Simulation summary

When a Ta atom (bonded to 5 N at 2.16 to 2.30 Å, 1 O at 2.20 Å and 2 Ta at 2.71 to 2.80 Å; in the electrode's outer plane) in a stack of amorphous HfO<sub>2</sub> sandwiched between TaN(001) electrodes is calculated with r²SCAN ΔSCF (remark: atoms' shifts narrowly missed their lab check; one small model of the interface), the Ta 4f BE shift vs. TaF<sub>5</sub>(g) (solid from E<sub>F</sub>, gas from E<sub>vac</sub>) is -11.89 eV and the ΔE<sub>B</sub>(Ta 4f) relative to the mean line inside the electrode is -0.13 eV.